formula & system & theory & remark & Fermi-referenced W 4f7/2 XPS binding energy calibrated to a single measured peak [eV] & W 4f7/2 BE shift from the substrate signal [eV] \\
\hline
pristine tungsten (110) substrate & surface W atom (bonded to H and 10 W, and to 2 C of the adsorbate; 0.1 Å above the adsorbate-free surface's top heavy atom) beside intact adsorbed acetylacetone (enol), coverage = 0.88/nm2 & PBEsol ΔSCF on r2SCAN+rVV10 geometries & its lab check passed, but had no case like this & 31.31 & -0.08 \\